DFT results

## AuRu4Ta [F-43m, #216], constrained to the TaFe4Au lattice
DFT-r2SCAN results
Poisson's ratio (Hill average): 0.377
longitudinal speed of sound in a polycrystal: 6.264 km/s
transverse speed of sound in a polycrystal: 2.782 km/s
elastic Debye temperature: 393.1 K

## vacancy-ordered double perovskite Cs2TeCl6 [Fm-3m]
DFT-HSE06 results
Poisson's ratio (Hill average): 0.266
transverse speed of sound in a polycrystal: 1.212 km/s
elastic Debye temperature: 123.6 K